Computed values

r2SCAN+U run on Cu5 Mn1 O4 (space group P4/mmm, tetragonal) finished: magnetic moment = 0.00 μB per atom
r2SCAN+rVV10 run on Bi1 Nb1 O5 Sr1 (space group P21/c, monoclinic) finished: magnetic moment = 0.00 μB per atom
DFT-r2SCAN run on B1 Hf1 O5 Rh1 (space group P21/c, monoclinic) finished: magnetic moment = 0.00 μB per atom
DFT-HSE06 run on As1 Ca2 I1 (space group Fd-3m, cubic) finished: magnetic moment = 0.00 μB per atom
DFT-r2SCAN run on Be1 Co2 (space group Pnma, orthorhombic) finished: magnetic moment = 1.05 μB per atom
DFT-r2SCAN run on Ge1 Ir4 Mn3 (space group P-6m2, hexagonal) finished: magnetic moment = 0.00 μB per atom
DFT-r2SCAN run on Ga1 H1 Hf1 O3 (space group Pbca, orthorhombic) finished: magnetic moment = 0.00 μB per atom
r2SCAN+rVV10 run on NiO (space group Fm-3m) finished: magnetic moment = 0.00 μB per atom
DFT-r2SCAN run on Ba2 C2 Ni1 (space group P-3m1, trigonal) finished: magnetic moment = 0.24 μB per atom
DFT-r2SCAN run on B3 Ni3 Sr1 (space group C2/m, monoclinic) finished: magnetic moment = 0.00 μB per atom
DFT-r2SCAN run on B5 Mg2 (space group P6/m, hexagonal) finished: magnetic moment = 0.00 μB per atom
DFT-r2SCAN run on hexagonal CsMgCl3 finished: magnetic moment = 0.00 μB per atom